Calculated properties

Crystal, Space group, System, Functional, WF [eV]
AlGaN₂Sc₄, No. 187, "(112̄0) surface, 4.8 Å film", HISS, 3.12
C₄MoW₃, No. 187, "(112̄0) surface, 7.2 Å film", rev-vdW-DF2, 4.81